DFT results

- In2SnTe in I-42d: SevenNet-0 (machine-learned potential) stiffness matrix element C44 11.47 GPa, isotropic Poisson ratio (VRH) 0.378, speed of sound (longitudinal, polycrystalline) 3.081 km/s, aggregate shear-wave velocity V_S 1.364 km/s, Debye temperature (elastic) 136.5 K
- V2MoPd in P4/nmm: MACE-MPA-0 (machine-learned potential) stiffness matrix element C44 47.98 GPa, isotropic Poisson ratio (VRH) 0.370, speed of sound (longitudinal, polycrystalline) 5.858 km/s, aggregate shear-wave velocity V_S 2.664 km/s, Debye temperature (elastic) 366.0 K
- AlLaZnIn2 in I4mm: SevenNet-0 (machine-learned potential) stiffness matrix element C44 10.32 GPa, isotropic Poisson ratio (VRH) 0.407, speed of sound (longitudinal, polycrystalline) 3.245 km/s, aggregate shear-wave velocity V_S 1.285 km/s, Debye temperature (elastic) 150.8 K
- TaNb3C3 in R3m: PBEsol stiffness matrix element C44 109.3 GPa, isotropic Poisson ratio (VRH) 0.280, speed of sound (longitudinal, polycrystalline) 6.973 km/s, aggregate shear-wave velocity V_S 3.857 km/s, Debye temperature (elastic) 555.8 K
- La3Sn in I4/mmm: PET-OMAD-S (machine-learned potential) stiffness matrix element C44 19.13 GPa, isotropic Poisson ratio (VRH) 0.323, speed of sound (longitudinal, polycrystalline) 3.042 km/s, aggregate shear-wave velocity V_S 1.557 km/s, Debye temperature (elastic) 167.0 K
- InAlWO6 in P-31c: MACE-MPA-0 (machine-learned potential) stiffness matrix element C44 64.45 GPa, isotropic Poisson ratio (VRH) 0.294, speed of sound (longitudinal, polycrystalline) 6.181 km/s, aggregate shear-wave velocity V_S 3.341 km/s, Debye temperature (elastic) 492.6 K
- RbTlS2 in P-6m2: PET-OMat-S (machine-learned potential) stiffness matrix element C44 7.65 GPa, isotropic Poisson ratio (VRH) 0.341, speed of sound (longitudinal, polycrystalline) 2.332 km/s, aggregate shear-wave velocity V_S 1.145 km/s, Debye temperature (elastic) 118.5 K
- KInO2 in P63/mmc: PET-OMAD-S (machine-learned potential) stiffness matrix element C44 36.46 GPa, isotropic Poisson ratio (VRH) 0.277, speed of sound (longitudinal, polycrystalline) 5.386 km/s, aggregate shear-wave velocity V_S 2.989 km/s, Debye temperature (elastic) 407.5 K
- LaLu4AgS8 in R3m: PET-OMat-S (machine-learned potential) stiffness matrix element C44 14.99 GPa, isotropic Poisson ratio (VRH) 0.359, speed of sound (longitudinal, polycrystalline) 3.882 km/s, aggregate shear-wave velocity V_S 1.818 km/s, Debye temperature (elastic) 206.7 K
- BaPbF6 in R-3: PET-MAD-S 1.6 (machine-learned potential) stiffness matrix element C44 14.66 GPa, isotropic Poisson ratio (VRH) 0.267, speed of sound (longitudinal, polycrystalline) 3.398 km/s, aggregate shear-wave velocity V_S 1.915 km/s, Debye temperature (elastic) 256.8 K
- Ta2W3IrAl2 in P4mm: MACE-MPA-0 (machine-learned potential) stiffness matrix element C44 86.32 GPa, isotropic Poisson ratio (VRH) 0.363
- Ti2WRu in Fm-3m: PBEsol stiffness matrix element C44 57.95 GPa, unscreened plasma energy averaged over polarisation directions 7.256 eV, ρ × λ (directional average) 6.063 10⁻¹⁶ Ω m², isotropic Poisson ratio (VRH) 0.357, speed of sound (longitudinal, polycrystalline) 5.371 km/s, aggregate shear-wave velocity V_S 2.533 km/s